Computed values

an isolated pair of neutral Rh and Os atoms, lowest electronic state found
functional: scalar-relativistic r²SCAN
HOMO eigenvalue at an interatomic distance of 0.9 Å: -4.16 eV
HOMO eigenvalue at an interatomic distance of 1 Å: -4.48 eV
HOMO eigenvalue at an interatomic distance of 1.1 Å: -3.65 eV
HOMO eigenvalue at an interatomic distance of 1.2 Å: -3.88 eV
HOMO eigenvalue at an interatomic distance of 1.3 Å: -3.93 eV
HOMO eigenvalue at an interatomic distance of 1.4 Å: -3.98 eV

low-density a-InGaZnO4 model with ρ = 5.53 g·cm⁻³, Zn atom (bonded to 4 O; 3.68 Å from the defect) at interstitial H (charge +1; as a hydroxyl; nearest metals In at 2.5 Å, Zn at 2.6 Å, Zn at 2.8 Å, Ga at 2.9 Å and Zn at 3.2 Å)
functional: DFT-r2SCAN
remark: such values missed their lab check; a learned potential made the glass
⁶⁷Zn quadrupole coupling constant (C_Q): -26.3 MHz
EFG tensor asymmetry: 0.88